Task: estimate the ωB97M-V//ωB97X-D3(BJ) result for the gas-phase dissociative ionization e⁻ + SnH2Ph → SnH2⁺ (as loosely held pieces) + Ph + 2 e⁻ (remark: not checked against measurements).
Answer: thermochemical reaction threshold ΔE(0 K) 9.88 eV

Q: What does r2SCAN+rVV10 give for a shorted capacitor of tetragonal (P4mm) KNbO3 (001) between TiC(001) electrodes (17 cation planes thick, ending in NbO2, rock-salt TiC strained to fit the film, abrupt single-domain model, planes counted from the interface that the polarization points away from) (remark: not checked against measurements; the electrode is strained by up to 8.1%)?
A: The out-of-plane polar displacement of cations relative to anions in cation layer 7 is 0.13 angstrom, the out-of-plane polar displacement of cations relative to anions in cation layer 8 is 0.08 angstrom, the out-of-plane polar displacement of cations relative to anions in cation layer 9 is 0.13 angstrom, the out-of-plane polar displacement of cations relative to anions in cation layer 10 is 0.08 angstrom, the out-of-plane polar displacement of cations relative to anions in cation layer 11 is 0.12 angstrom and the out-of-plane polar displacement of cations relative to anions in cation layer 12 is 0.07 angstrom.